Calculated properties

Crystal  Space group  Case  Method  Lowest normal-mode frequency of a small supercell at tensile strain ε = 20% (centre-of-mass translations omitted, negative for an unstable mode) [THz]
tungsten monocarbide  P-6m2, hexagonal  structure type WC, [2-1-10] tensile test at a constant 8 GPa confining pressure, otherwise relaxed, stress and strain zeroed after hydrostatic loading  DFT-r2SCAN  3.58